Compound	Case	Method	Remark	Result
bare TiN(100)	reaction MoCl5 → MoCl4* + Cl* at a full inhibitor layer of CF3C2H4SH (bound by CF3C2H4SH → C3H4SF3* + ½ H2; 5.6 per nm²), 1.78 nm² cell, gas at 10 Pa	transition-state theory on r²SCAN+rVV10	not checked against measurements; from a constrained structure, not a true saddle; the top may be a constrained point on the way into the layer; with estimated vibrations	base-10 logarithm of the Arrhenius A factor for reaction from the adsorbed precursor state in s⁻¹ at 400 °C 11.2; log10 of the rate constant from the adsorbed state in s⁻¹ at 400 °C -23.4
bare W(110)	reaction HfCl4 → HfCl3* + Cl* at a full inhibitor layer of phenylphosphonic acid (bound by PhPO3H2 → PC6H6O3* + ½ H2; 2.0 per nm²), 1.48 nm² cell	r²SCAN+rVV10	-	QTAIM charge of the reacting W atom at the transition state 0.31 e; QTAIM charge of the reacting Hf atom at the transition state 2.49 e; QTAIM charge of the reacting Cl atom at the transition state -0.63 e
amorphous HfO2 surface bearing 6.7 OH groups per nm²	reaction O-H* + HfCp(NMe2)3 → O-Hf(C5H5)(NMe2)2* + HNMe2 (HfCp(NMe2)3 = (cyclopentadienyl)tris(dimethylamido)hafnium) at a full inhibitor layer of trimethoxy(phenyl)silane (bound by SiPh(OMe)3 + H* → SiC8H11O2* + CH4O; 2.5 per nm²), less one molecule per cell,, lateral cell area: 1.19 nm²	optB88-vdW//r²SCAN+rVV10	not checked against measurements; a surface atom is drawn up, over an unknown barrier; an unconfirmed saddle; one patch of a glass that a learned potential made; the reference layer relaxed to a lower form; the top may be a constrained point on the way into the layer	ΔE‡ relative to the separated reactants -0.02 eV; barrier height measured from the adsorbed state 1.37 eV; inhibitor-induced shift in transition-state energy (inhibited minus uninhibited surface, each at its best site) 1.71 eV
amorphous SiO2 surface bearing 4.1 OH groups per nm²	reaction O-H* + MoCl5 → O-MoCl4* + HCl at a full inhibitor layer of (dimethylamino)dimethyl(octyl)silane (bound by SiMe2(nOct)(NMe2) + H* → SiC10H23* + C2H7N; 2.8 per nm²), lateral cell area: 1.45 nm²	optB88-vdW//r²SCAN+rVV10	not checked against measurements; one patch of a glass that a learned potential made; the slab has a lower form	reaction energy before product desorption, relative to the separated reactants 2.39 eV
bare Ru(0001)	reaction [C6H5N]H* + Rh(acac)3 → [C6H5N]Rh(acac)2* + Hacac (Rh(acac)3 = tris(acetylacetonato)rhodium) at a full inhibitor layer of aniline (bound by aniline → C6H6N* + ½ H2; 1.9 per nm²), 1.57 nm² cell	r²SCAN+rVV10	-	length of the reacting H–O bond in the transition-state structure 0.99 Å; length of the reacting Rh–N bond in the transition-state structure 2.14 Å; length of the reacting N–H bond in the transition-state structure 2.11 Å; min of the two reacting Rh-O distances at the TS 2.11 Å; longer reacting Rh-O distance at the transition state 3.51 Å
disordered RuO2 adlayer on Ru(0001) with surface OH coverage of 3.8 per nm² (model of native RuOx on Ru)	(cyclopentadienyl)trimethoxohafnium adsorbed, lateral cell area: 1.57 nm²	RPBE//r²SCAN+rVV10	not checked against measurements; includes a change of the surface's moments; includes a rearrangement of the surface; its electronic state is in doubt; one patch of a glass that a learned potential made	energy of molecular adsorption, with negative values meaning bound 0.49 eV
clean Cu(111)	reaction [C2H3O2]* + Hf(OiPr)4 → OiPr* + [C2H3O2]Hf(OiPr)3* (Hf(OiPr)4 = tetraisopropoxohafnium) at a full inhibitor layer of acetic acid (bound by AcOH → C2H3O2* + ½ H2; 6.7 per nm²), less one molecule per cell,, lateral cell area 1.48 nm², under 10 Pa of gas	transition-state theory on rev-vdW-DF2//r²SCAN+rVV10	not checked against measurements; an unconfirmed saddle; with estimated vibrations	log10 of the rate constant from the adsorbed state in s⁻¹ at 250 °C 3.0
O-Co(CO)2*-modified a-Al2O3 (7.2 OH per square nanometre), the chemisorbed product of O-H* + CoCp(CO)2 → O-Co(CO)2* + CpH	H2 adsorbed, lateral cell area: 1.11 nm²	r²SCAN+rVV10	not checked against measurements; one patch of a glass that a learned potential made; the slab has a lower form	energy of molecular adsorption, with negative values meaning bound -0.11 eV